With optB88-vdW//rev-vdW-DF2, we obtain for the reaction HCHO* → CH2* + O* on Ru(0001) precovered with 9.8 CO per nm² (1.02 nm² cell) (remark: the same calculation in rev-vdW-DF2 missed its lab check on clean surfaces' barriers; any barrier to entering the layer is left out) an energy of the activated complex relative to the reactant in the gas phase of -0.05 eV.